Simulation summary

At the r2SCAN level, RbCa(CO3)F (space group P-62m) shows a quadrupole coupling size (Ca) of 1.84 MHz, a highest NQR line (Ca) of 0.388 MHz, a field gradient Vzz (F) of 0.70 ×10²¹ V/m² and a field gradient's asymmetry (F) of 0.77.
At the r2SCAN level, Ba3PtO6 (space group C2/m) shows a states at the Fermi level per eV per atom of its element (Ba 5d) of 0.097, a states at the Fermi level per eV per atom of its element (Pt 5d) of 1.49 and a states at the Fermi level per eV per atom of its element (O 2p) of 0.39.
At the r2SCAN level, Zr2NbFe5B2 (space group P4/mbm) shows a reflectance (450 nm) of 58 %, a reflectance (550 nm) of 58 %, a reflectance (633 nm) of 57 % and a reflectance (650 nm) of 56 %.
At the r²SCAN+rVV10 level, Ag2MgSbSe4 (space group I-4) shows a quadrupole coupling size (Sb) of 14.7 MHz, a highest NQR line (Sb) of 4.41 MHz, a field gradient Vzz (Se) of 27.6 ×10²¹ V/m² and a field gradient's asymmetry (Se) of 0.09.
At the r2SCAN level, La3MgRh (space group C2/m) shows an interband ε2 (3 eV) of 11 and an interband ε2 (5 eV) of 5.6.
According to r2SCAN, TiP-type ZrP has a field gradient Vzz (Zr) of -3.24 ×10²¹ V/m², a field gradient's asymmetry (Zr) of 0.00, a quadrupole coupling size (Zr) of 13.8 MHz and a highest NQR line (Zr) of 4.13 MHz.
According to r2SCAN, Y4NSe2S (space group P2/m) has an elastic constant (C46) of 21.5 GPa.
According to r2SCAN, PuBe4H12 (space group Im-3) has a sizes of spin moments (with spin-orbit coupling, Pu) of 3.25 μB.